At the r2SCAN+rVV10 level, Pt(MeCp)Me3 adsorbed on Ge(100)-(2×1), with one OH and one H on each dimer, and every OH on the same side of the row (coverage 0.78 per nm², intact) (remark: not checked against measurements) shows an adsorption energy (negative if bound) of -0.70 eV.